{"compound": "La2Mn2O3Se2", "space_group": "I4/mmm", "system": "transition: Néel", "method": "r2SCAN fit to orders, mean field", "mean-field Néel temperature T_N from energy mapping [K]": 518}